First-principles data

Q: What does r²SCAN + spin-orbit coupling give for tetragonal CoPdZn$_2$ (space group P4/mmm, #123)?
A: The m$_{orb}$(Co) for M ∥ c is 0.065 Bohr magnetons and the m$_L$(Co) with spins along the a direction is 0.069 Bohr magnetons.

Q: What does r²SCAN+rVV10 give for monoclinic Cs$_2$PaNp$_2$S$_6$ (space group C2/m, #12)?
A: The formation enthalpy is -1.93 eV/atom.

Task: estimate the r2SCAN result for CaNiGeH (space group P4/nmm).
Answer: spectral width of the indefinite-permittivity range 0.75 eV and average interband contribution to Im(ε) in the 800–2500 nm range 9.8

Q: What does r2SCAN give for monoclinic Cs$_4$AgBi (space group C2/c, #15)?
A: The per-atom electron population of the occupied Cs(5p) states is 6.0, the occupied Cs 5p band centre relative to the VBM is -10.31 eV, the per-atom electron population of the occupied Ag(4d) states is 10, the occupied Ag 4d band centre relative to the VBM is -4.23 eV, the per-atom electron population of the occupied Bi(6s) states is 1.9 and the occupied Bi 6s band centre relative to the VBM is -9.09 eV.